DFT results

Crystal	Symmetry	Theory	Remark	Result
tetragonal YScMgZn intermetallic	P4mm, No. 99	r2SCAN meta-GGA	-	elastic constant C11 85.0 GPa; elastic constant C12 41.4 GPa; elastic constant C13 47.4 GPa; elastic constant C33 68.8 GPa; elastic constant C44 55.3 GPa; elastic constant C66 43.5 GPa
Cr2MnAuN	Pmm2	r2SCAN meta-GGA	-	G-modulus 86.8 GPa; E 217 GPa; Poisson's ratio ν 0.25; ρ 9.45 g/cm³; bulk modulus −V(∂P/∂V) 143 GPa; universal anisotropy factor AU 0.07
monoclinic sodium praseodymium ruthenium oxide (NaPr2RuO6)	P2_1/c, No. 14	r2SCAN meta-GGA	4f levels left out; 4f moments left out	∂Eg/∂p -11.1 meV/GPa; calculated dE_g/d ln V 1.37 eV; calculated dE_g^dir/d ln V 1.57 eV; logarithmic derivative of the magnetic moment with respect to volume 0.10; bulk modulus −V(∂P/∂V) 123 GPa
trigonal BaCa2Bi2 intermetallic	P-3m1, No. 164	r2SCAN+rVV10	-	convex hull distance ΔE_hull 0.0 meV/atom; cohesive energy Ec 3.48 eV/atom; ρ 5.26 g/cm³; ΔEf with SOC -1.111 eV/atom
orthorhombic Mg5Bi intermetallic	Pmmn, No. 59	r2SCAN meta-GGA	-	elastic constant C11 62.9 GPa; elastic constant C12 32.3 GPa; elastic constant C13 24.7 GPa; elastic constant C22 56.5 GPa; elastic constant C23 36.8 GPa; elastic constant C33 63.5 GPa
orthorhombic La3In3Al2 intermetallic	Cmcm, No. 63	r2SCAN meta-GGA	-	unscreened plasma frequency 1.66 eV; root-mean-square Fermi velocity 3.03 ×10⁵ m/s; electrical resistivity times electron MFP 58.1 ×10⁻¹⁶ Ω m²; minimum unscreened plasma frequency 1.30 eV; maximum plasma frequency 1.96 eV; ρλ product along the best axis 43.4 ×10⁻¹⁶ Ω m²
trigonal rubidium lithium platinum bromide (RbLiPtBr6)	P312, No. 149	r2SCAN+rVV10	-	effective hole mass parallel to the ab plane 5.9 m_e; effective mass of holes in the c direction 4.4 m_e
hexagonal GdCu2Zn3 intermetallic	P6/mmm, No. 191	r2SCAN meta-GGA	-	reflectivity for light of wavelength 450 nm 41 %; reflectivity for light of wavelength 550 nm 60 %; reflectivity for light of wavelength 633 nm 65 %; reflectivity for light of wavelength 650 nm 65 %
tetragonal lanthanum vanadium germanide (LaVGe)	P4/nmm, No. 129	r2SCAN meta-GGA	-	mean atoms-in-molecules (AIM) basin volume for La 26.4 Å³; mean atoms-in-molecules (AIM) basin volume for V 14.2 Å³; mean atoms-in-molecules (AIM) basin volume for Ge 27.1 Å³
trigonal strontium zinc antimonide (SrZn2Sb2)	P-3m1, No. 164	r2SCAN+rVV10	-	DOS at EF with SOC 0.013 per eV per atom
orthorhombic magnesium mercury telluride (MgHg2Te3)	Cmc2_1, No. 36	r2SCAN+rVV10	-	mean atoms-in-molecules (AIM) charge on Mg 1.60 e; mean atoms-in-molecules (AIM) charge on Hg 0.19 e; mean atoms-in-molecules (AIM) charge on Te -0.66 e
tetragonal Y4MgIn3 intermetallic	I4/mmm, No. 139	r2SCAN meta-GGA	-	minimum Y–In interatomic distance 3.22 Å; minimum Y–Mg interatomic distance 3.26 Å
C4H3FN2O2	P21/c	r2SCAN+rVV10	-	convex hull distance ΔE_hull 178 meV/atom; cohesive energy Ec 5.10 eV/atom; ρ 1.94 g/cm³
tetragonal tantalum gallium antimonide (Ta2GaSb3)	P-4m2, No. 115	r2SCAN meta-GGA	-	number of 5d electrons per tantalum atom in filled states 4.3; DOS-weighted average of E − EF over occupied Ta 5d states -2.72 eV; number of 4s electrons per gallium atom in filled states 1.1; DOS-weighted average of E − EF over occupied Ga 4s states -7.33 eV; number of 4p electrons per gallium atom in filled states 2.3; number of 5s electrons per antimony atom in filled states 1.5
rhombohedral Ga(OH)3	R-3, No. 148	r2SCAN meta-GGA	-	electron effective mass for density of states calculations 0.38 m_e; conduction-band effective DOS at 300 K 5.9e+18 cm^-3; splitting between the lowest and second-lowest conduction bands 3.84 eV; hole eff. mass 8.3 m_e; mdh* 18 m_e; hole effective density of states (Nv) at 300 K 2e+21 cm^-3
tetragonal CaLa2Cu intermetallic	P4mm, No. 99	r2SCAN meta-GGA	-	ρλ along the worst axis 24.4 ×10⁻¹⁶ Ω m²; spin polarization of the current -10 %
Ti8PtCu3	P4/mmm	r2SCAN meta-GGA	-	minimum Ti–Cu interatomic distance 2.68 Å; minimum Ti–Pt interatomic distance 2.77 Å
rhombohedral rubidium potassium silver arsenide (Rb2KAg3As2)	R-3m, No. 166	r2SCAN+rVV10	-	number of 4s electrons per arsenic atom in filled states 1.8; occupied As 4s band centre relative to the VBM -9.60 eV; number of 4p electrons per arsenic atom in filled states 4.4; occupied As 4p band centre relative to the VBM -1.20 eV
monoclinic Nd2AuP2O	C2/m, No. 12	r2SCAN meta-GGA	-	reflectivity for light of wavelength 450 nm 36 %; reflectivity for light of wavelength 550 nm 38 %; reflectivity for light of wavelength 633 nm 35 %; reflectivity for light of wavelength 650 nm 36 %
monoclinic Cu3Au4Zn2 intermetallic	C2/m, No. 12	r2SCAN meta-GGA	-	elastic constant C44 55.9 GPa; elastic constant C55 33.2 GPa; elastic constant C66 54.8 GPa; elastic constant C15 17.9 GPa; elastic constant C25 -0.1 GPa; elastic constant C35 -10.4 GPa
GdAl22O34	P-1	r2SCAN meta-GGA	-	ratio of bulk to shear moduli (K/G) 2.25; P-wave velocity VP 8.67 km s⁻¹; shear-wave speed cs 4.58 km s⁻¹; average speed of sound 5.12 km s⁻¹; Debye temp. 692 K; minimum lattice thermal conductivity 2.0 W/m-K
HfPd2Al5	I4/mmm	r2SCAN meta-GGA	-	unscreened plasma frequency 4.05 eV; root-mean-square Fermi velocity 7.26 ×10⁵ m/s; electrical resistivity times electron MFP 22.6 ×10⁻¹⁶ Ω m²; minimum unscreened plasma frequency 2.91 eV; maximum plasma frequency 4.51 eV; ρλ product along the best axis 18.6 ×10⁻¹⁶ Ω m²
monoclinic copper nickel cobalt fluoride (CuNiCoF6)	C2/c, No. 15	r2SCAN+U	-	mean atoms-in-molecules (AIM) basin volume for Cu 9.1 Å³; mean atoms-in-molecules (AIM) basin volume for Ni 8.6 Å³; mean atoms-in-molecules (AIM) basin volume for Co 9.1 Å³; mean atoms-in-molecules (AIM) basin volume for F 12.4 Å³
monoclinic strontium monofluorophosphate	P2_1/c, No. 14	r2SCAN meta-GGA	-	electron effective mass for density of states calculations 0.49 m_e; conduction-band effective DOS at 300 K 8.6e+18 cm^-3; splitting between the lowest and second-lowest conduction bands 1.77 eV; hole eff. mass 9.2 m_e; mdh* 11 m_e; hole effective density of states (Nv) at 300 K 9.2e+20 cm^-3